Computed values

* PtNb2Te6 (C2/m): LDA (remark: doubtful: it includes the strain energy of another functional's geometry) ΔHf -0.43 eV atom⁻¹
* Ba4SbO6 (R-3c): MS-PBEl (remark: doubtful: it includes the strain energy of another functional's geometry) ΔHf -2.24 eV atom⁻¹